First-principles data

Crystal	Case	Theory	Remark	Mean E_ads per N from NH3(g) with release of 3/2 H2(g), negative for exothermic adsorption [eV]
atomic N adsorbed as a layer on the Al-terminated (110) face of Al3Ti	10.0 N atoms/nm²	RPBE on rescaled rev-vdW-DF2 geometries	the same calculation in rev-vdW-DF2 missed its lab check on pure metals; the layer reconstructs the surface, and other reconstructions may be lower; metastable, as a structure with a displaced host atom lies over 1 eV lower	0.06
layer of atomic N on the Mo/Si-terminated tetragonal MoSi2(110) surface	9.3 N atoms/nm²	rev-vdW-DF2	this method missed its lab check on pure metals; the layer reconstructs the surface, and other reconstructions may be lower; metastable, as a structure with another adatom moved lies lower	0.23
layer of atomic N on the (10-11) facet of Ru	4.5 N atoms/nm²	RPBE on rescaled rev-vdW-DF2 geometries	the same calculation in rev-vdW-DF2 missed its lab check on pure metals	0.25
a layer of atomic N on the Si/Ti-terminated Ti5Si3(0001) surface	4.2 N atoms/nm²	RPBE on rescaled rev-vdW-DF2 geometries	the same calculation in rev-vdW-DF2 missed its lab check on pure metals; metastable, as a structure with one of the layer's atoms under the surface lies lower	-0.46